Calculated properties

amorphous Al2O3 with 7.2 OH per nm², O atom (in H2O; bonded to 2 H, and to Al of the surface; donating 2 H bonds to O) of reacted OH (turned into H2O (with H from the slab, on Al)), coverage 0.90 per nm²
functional: r2SCAN on r2SCAN+rVV10 geometries
remark: one small patch, and a learned potential made the glass; the surface is metastable, as it has a lower form; other products may be lower
ground-state q_Bader(O): -1.39 e
Bader charge of O with the core hole (hole charge included): -0.87 e
gain in QTAIM electron population of the adsorbate due to the core hole (exaggerates the charge transfer): 0.20

baddeleyite (ZrO2), Zn(Zr) defect, charge -1, spin 1/2, about C1 symmetry, nucleus: O with 3 Zr at 2.07 to 2.18 Å, 2.39 Å from the atom with the most spin
functional: PBEsol on HSE06 geometries
remark: this charge is never the stable one
isotropic part of the ¹⁷O hyperfine tensor: -20.9 MHz
anisotropic ¹⁷O hyperfine coupling constant b (A∥ = a + 2b): -32.9 MHz
CQ(¹⁷O): -3.04 MHz
Voronoi atomic spin population ρ: 0.213 electrons

wurtzite AlN [P63mc], Au(Al) defect, charge state +1, total spin 3/2, approximate point group C3v
functional: DD-PBE0 on HSE06 geometries
summed spin population Σρ(Al): 0.08 electrons
summed spin population Σρ(Au): 0.80 electrons
summed spin population Σρ(N): 2.12 electrons

AlIr [Pm-3m], vacancy-assisted vanadium migration, substitutional on the Al site, paired with V_Al
functional: PBEsol on r2SCAN geometries
remark: the same calculation in r2SCAN missed its lab check
diffusion activation energy at constant vacancy concentration: 3.34 eV

a-InZnO (In:Zn = 1:5), Zn atom (bonded to 4 O at 1.97 to 2.04 Å), defect-free, melt-quenched sample 3
functional: HSE06 on r2SCAN geometries
remark: such values missed their lab check; a learned potential made the glass
⁶⁷Zn quadrupole coupling constant (C_Q): 20.6 MHz

GaN(0001) carrying 3 Cl per 4 outermost Ga, one impact of a neutral 25 eV Xe atom, incident at 90° to the surface plane, undeflected path 1.42 Å from Cl and 0.16 Å from Ga, respectively 1.8 Å above and 0.1 Å below the highest host atom, depth positive below that atom, target temperature 0 K
functional: r2SCAN molecular dynamics
remark: one trajectory, not a mean
E_kin of the slab at 78.9 fs: 8.64 eV
E_kin of the slab at 87.4 fs: 9.49 eV
E_kin of the slab at 154.3 fs: 8.81 eV
E_kin of the slab at 275 fs: 9.26 eV
E_kin of the slab at 381.7 fs: 8.51 eV
E_kin of the slab at 440.6 fs: 8.94 eV

monoclinic As2Se3 [P21/c], Rh on As's site, on the 4e site with 3 Se neighbours at a mean 2.42 Å
functional: r2SCAN+rVV10
remark: the spin is unsure
unpaired electron number in the q = +1 state: 1
unpaired electron number in the q = 0 state: 0.0
unpaired electron number in the q = -1 state: 1
unpaired electron number in the q = -3 state: 1
unpaired electron number in the q = -4 state: 0.0
Rh local moment for q = -1 (PAW sphere): 0.51 Bohr magnetons

a-GaZnO (Ga:Zn = 2:1), O atom (bonded to 3 Ga; 2.82 Å from the defect) at an O vacancy holding one H (charge -1; as H on metal; the missing O was bonded to 2 Ga and 1 Zn; nearest metals Ga at 1.6 Å, Zn at 1.8 Å, Ga at 3.1 Å, Zn at 3.4 Å and Ga at 3.5 Å)
functional: r²SCAN
remark: such values missed their lab check; a learned potential made the glass; metals trap two of the electrons
oxygen-17 quadrupolar coupling C_Q: 4.66 MHz
EFG asymmetry parameter η: 0.49

a 2-atom Sb cluster on bare TiC(100), lowest form found, unreacted with the surface
functional: GGA-PBEsol
remark: the same calculation in r2SCAN+rVV10 missed its lab check
per-atom dissociation energy of the supported cluster into isolated adatoms: 0.51 eV
E_(N−1) + E1 − EN (adsorbed clusters and isolated adatom): 1.03 eV
binding energy per atom relative to free atoms (positive = bound): 3.55 eV

diamond-cubic Ge [Fd-3m], P(Ge)–Sb(Ge), global-minimum configuration found for each charge state
functional: HSE
remark: the pair may not be bound
(+2/0) defect level above the top of the valence band: 0.39 eV
shift per unit pressure of the (+2/0) defect level measured from the valence band edge, ET − EV: -7 meV/GPa
d(EC − ET)/dp, +2/0 level: 58 meV/GPa

gaseous i-C3F7OCH3, name: heptafluoroisopropyl methyl ether
functional: binary-encounter-Bethe (BEB) theory on G0W0 levels//ωB97X-D3(BJ)
remark: not checked against measurements
total electron-impact ionization cross section Q_ion(15 eV): 0.259 Å²
total electron-impact ionization cross section Q_ion(20 eV): 2.09 Å²
total electron-impact ionization cross section Q_ion(30 eV): 7.05 Å²
total electron-impact ionization cross section Q_ion(50 eV): 12.8 Å²
total electron-impact ionization cross section Q_ion(70 eV): 15.3 Å²
total electron-impact ionization cross section Q_ion(100 eV): 16.5 Å²

W [Im-3m], surface step with line direction [010] on the (100) plane, no reconstruction, monolayer-high, from the (501) vicinal surface with 7.9 Å wide terraces
functional: RPBE on rescaled PBEsol geometries
remark: such dipoles came out smaller than the few measured ones
electric dipole moment of one repeat length of step (positive for work function change ΔΦ < 0): 0.056 D

H3PO4 attack on a SiF3-OSiH3 cluster representing SiO2 with Si–O bond rupture in aqueous medium, 3 additional explicit H₂O, etchant at 1 mol L⁻¹, associative reaction path
functional: LC-ωPBE-D3(BJ)/SMD//B3LYP-D4
remark: this method missed its lab check
Gibbs free energy at 25 °C of adduct intermediate Int1 referenced to the infinitely separated reactants: 7.9 kJ/mol

a-GaZnO (Ga:Zn = 1:5), O atom (neighbours Ga at 1.89 Å (which has 4 O), Zn at 1.89 Å (3 O), Zn at 2.01 Å (4 O), Zn at 2.06 Å (4 O)), quenched structure 2, no defects, broadening of 1 eV, energy axis shifted so the ZnO peak matches experiment
functional: r2SCAN with half a core hole
remark: not checked against measurements; a learned potential made the glass
O K-edge absorption cross section at the 1st of 3 peaks: 1.06 Mb
peak absorption cross section at the oxygen K edge (2nd peak out of 3): 1.15 Mb
σ_abs at the 3rd of 3 O K-edge peaks: 0.76 Mb

a-InGaO (In:Ga = 2:1), O atom (bonded to 2 In and 2 Ga at 1.85 to 2.29 Å), defect-free, melt-quenched sample 8
functional: HSE06 on r2SCAN geometries
remark: such values missed their lab check; a learned potential made the glass
oxygen-17 quadrupolar coupling C_Q: -2.45 MHz

diamond cubic Si, Se(Si)–F(i), charge 0, spin 1/2, about Cs symmetry, nucleus: Si with 4 Si at 2.36 Å, 4.46 Å from the atom with the most spin, mean of 6 alike
functional: r2SCAN on HSE06 geometries
remark: probably depends on the cell's size; sensitive to the k-mesh; the isotropic part lacks core polarization
Fermi-contact hyperfine coupling a for silicon-29: -18.5 MHz
²⁹Si anisotropic HFCC A_aniso (A∥ = A_iso + 2A_aniso): -0.16 MHz